| Crystal | Symmetry | System | Method | Remark | Result |
|---|---|---|---|---|---|
| orthorhombic WMoC2 (tungsten molybdenum carbide) | Imm2, #44 | (100) surface plane, 4.3 Å film | DFT-r2SCAN | - | density of states within about 0.2 eV of the Fermi level 0.661 states/eV per atom |
| tetragonal YRu2GeSi | I4mm, #107 | - | DFT-HSE06 | - | density of states within about 0.2 eV of the Fermi level 0.366 states/eV per atom |
| monoclinic Li-Pb compound Li8Pb3(110) surface | C2/m, #12 | 4.0 Å film | DFT-PBEsol | - | density of states within about 0.2 eV of the Fermi level 0.245 states/eV per atom |
| cubic La-Ir-Pd compound La2IrPd(110) surface | Fm-3m, #225 | 5.0 Å film | rev-vdW-DF2 | - | density of states within about 0.2 eV of the Fermi level 0.614 states/eV per atom |
| tetragonal Ta-Ir-Ga compound TaIr2Ga | I4/mmm, #139 | - | DFT-r2SCAN | - | density of states within about 0.2 eV of the Fermi level 0.192 states/eV per atom; mean Fermi velocity 4.550 10⁵ m/s |
| tetragonal Ca4La2As3O2(101) surface | I4/mmm, #139 | 13.3 Å film | DFT-HSE06 | - | density of states within about 0.2 eV of the Fermi level 0.264 states/eV per atom |
| tetragonal La4InTe3 (lanthanum indium telluride) | I4/mmm, #139 | - | DFT-PBEsol | - | density of states within about 0.2 eV of the Fermi level 0.452 states/eV per atom; shear modulus (Hill average) 27.29 GPa; Young's modulus (Hill average) 70.64 GPa; elastic constant C11 147.9 GPa; elastic constant C12 13.48 GPa; elastic constant C13 11.63 GPa |
| tetragonal V-W compound V8W(101) surface | I4/mmm, #139 | 8.5 Å film | r2SCAN+D3(BJ) | - | density of states within about 0.2 eV of the Fermi level 1.302 states/eV per atom |
| rhombohedral Zr3N2 (zirconium nitride) | R3m, #160 | (11-20) surface plane, 9.6 Å film | HISS | - | density of states within about 0.2 eV of the Fermi level 0.400 states/eV per atom |
| monoclinic Sr2N2Cl(010) surface | C2/c, #15 | 4.1 Å film | r2SCAN+SOC | - | density of states within about 0.2 eV of the Fermi level 0.434 states/eV per atom |
| BaMnFeP2 | I-4m2 | - | DFT-PBEsol | - | density of states within about 0.2 eV of the Fermi level 0.870 states/eV per atom; spin polarisation near the Fermi level -42.18 %; shear modulus (Hill average) 47.66 GPa; Young's modulus (Hill average) 122.0 GPa; elastic constant C11 171.6 GPa; elastic constant C12 54.02 GPa |
| CoAg2Cu3 | P-3m1 | (10-10) surface, 9.2 Å film | DFT-HSE06 | doubtful: the cells may be in different spin or electronic states, so their differences needn't come from the stated change | density of states within about 0.2 eV of the Fermi level 0.273 states/eV per atom; spin polarisation near the Fermi level -2.19 %; largest spin moment on one atom 2.190 μB |
| TiGe2 (titanium digermanide) | - | (0001) film, about 11 Å thick, with Hf for the outermost Ti | HSE12s | - | density of states within about 0.2 eV of the Fermi level 0.369 states/eV per atom |
| tetragonal Mn-Co compound Mn3Co7(101) surface | P4/mmm, #123 | 9.6 Å film | DFT-r2SCAN | not the ground state; doubtful | density of states within about 0.2 eV of the Fermi level 0.916 states/eV per atom; spin polarisation near the Fermi level -30.82 % |
| tetragonal Hf-Ag-Zn compound HfAgZn | I4mm, #107 | - | DFT-r2SCAN | - | density of states within about 0.2 eV of the Fermi level 0.722 states/eV per atom; mean Fermi velocity 4.808 10⁵ m/s |
| orthorhombic Co-Ni-Al compound CoNiAl3(010) surface | Imm2, #44 | 7.3 Å film | DFT-PBEsol | - | density of states within about 0.2 eV of the Fermi level 0.726 states/eV per atom; spin polarisation near the Fermi level -20.01 %; largest spin moment on one atom 0.937 μB |